Ge₂MoN₄ in P6₃/mmc, No. 194 by DFT (r2SCAN) => calculated density 6.14 g/cm³, formation energy ΔE_cp relative to the most competing phases 10 meV/atom, energy of cohesion 4.99 eV/atom
HfIr3 in Pm-3m by DFT (r2SCAN) => calculated density 20.52 g/cm³, formation energy ΔE_cp relative to the most competing phases -132 meV/atom, energy of cohesion 7.80 eV/atom, total density of states (TDOS) at E_F 0.65 per eV per atom
Hf₁₃Mo₃N₁₆ in Cmmm, No. 65 by DFT (r2SCAN) => calculated density 11.55 g/cm³, formation energy ΔE_cp relative to the most competing phases 114 meV/atom, energy of cohesion 7.11 eV/atom, total density of states (TDOS) at E_F 0.16 per eV per atom
Hg₂Cd₅Zn₂Te₃Se₆ in I-4m2, No. 119 by r2SCAN+rVV10 => calculated density 6.22 g/cm³, formation energy ΔE_cp relative to the most competing phases 30 meV/atom, energy of cohesion 2.53 eV/atom